Calculated properties

Crystal & Symmetry & System & Method & Remark & Result \\
\hline
2H-WSe2 & - & Mo_W center, polytype 2H, measured unit-cell dimensions, charge q = 0 & r2SCAN meta-GGA & - & mean Bader charge on 6 Se atoms at 2.5 Å from the defect centre -0.53 e; mean Bader charge on 6 W atoms at 3.3 Å from the defect centre 1.08 e; mean Bader charge on 3 Se atoms at 4.1 Å from the defect centre -0.54 e \\
GaN & F-43m & Se on N's site at the intrinsic stacking fault on (111), charge +1 & r2SCAN meta-GGA & - & Bader charge on Se at the site closest to the fault plane -0.93 e; distance between selenium and its closest atom, for Se on the site nearest the fault plane 2.318 Å; Bader charge of Se far from the fault -0.91 e; Se nearest-neighbour distance far from the fault plane 2.313 Å \\
Cu & Fm-3m, No. 225 & Se_Cu at the ISF on the (111) plane & r2SCAN meta-GGA & - & Bader charge on Se at the site closest to the fault plane -0.54 e; distance between selenium and its closest atom, for Se on the site nearest the fault plane 2.585 Å; Bader charge of Se far from the fault -0.54 e; Se nearest-neighbour distance far from the fault plane 2.584 Å; relaxation volume Ω_rel in the bulk-like region distant from the fault 7.7 Å³ \\
bare CoSi2(111), ending in a Si-Co-Si trilayer & - & Se atom (bonded to 2 H, and to Co of the surface) of intact adsorbed H2Se, coverage 0.91 per nm² & r2SCAN on r2SCAN+rVV10 geometries & at best metastable, as a reacted form is lower & ground-state q_Bader(Se) 0.25 e; final-state Bader charge of Se, including the core-hole charge 0.14 e; increase in the adsorbate's Bader electron population with the core hole (an overestimate of the charge transfer) 0.75 \\